First-principles data

compound; space group; case; functional; remark; result
monoclinic TiInSeBr5; P2/m, No. 10; -; hybrid DFT (HSE06); -; calculated band gap 2.26 eV
orthorhombic Ru2LaP; Cmcm, No. 63; -; DFT (r2SCAN); -; "density 8.46 g/cm3; E_hull (compound itself excluded from the hull) 86 meV/atom; density of states at the Fermi level 0.45 per eV per atom"
(001) monoclinic YGeCl5 surface; C2/m, No. 12; -; r2SCAN+D4; -; specific surface energy 0.12 J/m2
AcBeGe; I41md; -; DFT (r2SCAN); -; "density 7.45 g/cm3; E_hull (compound itself excluded from the hull) 20 meV/atom; energy of cohesion 4.27 eV/atom; density of states at the Fermi level 0.42 per eV per atom"
Ge, doped with 10^17.9 cm⁻³ B, grown at 750 °C; -; -; VASP (PBEsol with hybrid band edges); in holes, at the solubility limit; common logarithm of the doping limit per cubic centimetre 18.79
tetragonal Ni2HgS2; I4/mmm, No. 139; -; DFT (PBE); -; "density 5.51 g/cm3; E_hull (compound itself excluded from the hull) 77 meV/atom; energy of cohesion 3.39 eV/atom; density of states at the Fermi level 0.88 per eV per atom"
LaNi2Be2; I4/mmm; (112) surface, no spin; DFT (r2SCAN); -; work function φ 3.16 eV
LaNi4Al; Cmmm; -; DFT (r2SCAN); -; "density 7.57 g/cm3; E_hull (compound itself excluded from the hull) -17 meV/atom; energy of cohesion 4.77 eV/atom; density of states at the Fermi level 0.37 per eV per atom"
(041) orthorhombic InBaCsTe3 surface; Cmcm, No. 63; -; r2SCAN+rVV10; may be polar; specific surface energy 0.33 J/m2
Pt3Sn overlayer on Os/Pt(111) (+1.8% strain, 160 °C); -; -; our DFT code (PBE); -; "d-band center relative to the Fermi level -2.81 eV; lowest ΔE for place exchange with the second layer 0.68 eV; E_ads,CO -1.26 eV; ν(M–CO) of atop CO 457 cm-1"
rocksalt strontium polonide; -; -; hybrid DFT (HSE06); -; calculated band gap 2.21 eV
orthorhombic LaLiGe; Pnma, No. 62; -; DFT (r2SCAN); -; volume per atom 23.2 A^3/atom